{"compound": "tetragonal ScY2P2", "space_group": "No. 127", "method": "DFT (r2SCAN)", "interband contribution to ε2 at 3 eV": 12, "interband contribution to ε2 at 5 eV": 9.2}